Simulation summary

[r2SCAN] amorphous InGaZnO4 (cooled at 3 K/ps), O atom (bonded to 3 In and 1 Ga at 1.94 to 2.24 Å), defect-free, quenched sample 4 (remark: such values missed their lab check; a learned potential made the glass): ¹⁷O quadrupole coupling constant (C_Q) = 1.38 MHz, quadrupole asymmetry parameter η = 0.23